At the r²SCAN level, the neutral silicon vacancy (site 9 of 11) in Ge3 Si11 [Cm, No. 8] (supercell of 56 atoms) shows a calculated HOMO-LUMO energy gap ΔE$_{HL}$ of 0.000 eV.
At the PBE+D2 level, a substitutional nitrogen impurity at the carbon site (site 3 of 5) in C5 Si4 Sn1 [R3m, No. 160] (N doping level: 20%) shows a calculated HOMO-LUMO energy gap ΔE$_{HL}$ of 0.000 eV.
At the HSE06@PBE level, neutral hydrogen in an interstitial position in Ge1 Hf1 O8 Sn1 Zr1 [I$\bar{4}$, No. 82] (supercell of 24 atoms) shows a calculated HOMO-LUMO energy gap ΔE$_{HL}$ of 2.471 eV, a total magnetic moment per cell of 1 μB and a largest on-site spin moment of 0.208 μB.
According to PBE+D3(BJ), a neutral lead-on-mercury antisite in Hg1 Pb1 S1 Te1 [R3m, No. 160] (supercell of 32 atoms) has a calculated HOMO-LUMO energy gap ΔE$_{HL}$ of 0.000 eV.
According to GGA-PBEsol, Bi substituting for Sn (next to 4 S and 2 Se) in Sn4S5Se3 [Cm] (25% Bi) has a calculated HOMO-LUMO energy gap ΔE$_{HL}$ of 0.000 eV.
According to PBE+D3(BJ), As1 In4 Sb3 [P$\bar{4}$3m, No. 215] has a calculated HOMO-LUMO energy gap ΔE$_{HL}$ of 0.000 eV.
According to LDA, the neutral germanium vacancy (site 2 of 3) in Ge5 Si3 Sn2 [Cm, No. 8] (supercell of 30 atoms) has a calculated HOMO-LUMO energy gap ΔE$_{HL}$ of 0.000 eV.
According to HSE06, a neutral tantalum-on-niobium antisite in Nb1 P2 Ta1 [Pc, No. 7] (supercell of 32 atoms) has a calculated HOMO-LUMO energy gap ΔE$_{HL}$ of 0.059 eV.
According to LDA, a substitutional sulfur impurity at the selenium site in Bi1 Sb3 Se1 Te5 [R3m, No. 160] (1/4 substitution) has a calculated HOMO-LUMO energy gap ΔE$_{HL}$ of 0.099 eV.
According to GGA-PBEsol, Al3 As1 Sb2 [P3m1, No. 156] has a calculated HOMO-LUMO energy gap ΔE$_{HL}$ of 0.183 eV.
According to PBEsol+D3(BJ), Ga3Al2NP4 [Cm] has a calculated HOMO-LUMO energy gap ΔE$_{HL}$ of 0.000 eV.
According to HSE06, a substitutional manganese impurity at the chromium site in rhombohedral CrCl$_{3}$ (1/8 substitution) has a calculated HOMO-LUMO energy gap ΔE$_{HL}$ of 1.338 eV, a total magnetic moment per cell of 1 μB and a largest on-site spin moment of 3.815 μB.